{"compound": "Si3H8* → SiH3SiH2SiH2* + H* step on NiSi(111) with Ni/Si termination and a dmap precoverage of 1.9 nm⁻²", "system": "1.54 nm² cell, dmap: 1-dimethylamino-2-propoxide", "method": "harmonic transition-state theory on RPBE//rev-vdW-DF2", "remark": "the layer rearranges into a lower form than its reference; the layer has a lower arrangement that the search missed; getting through the layer probably has a higher barrier; no saddle, as the path falls straight to the products", "log₁₀(k_−1/s⁻¹), reverse step, per site with θ = 1 for each reacting adsorbate, T = 300 °C": -3.0}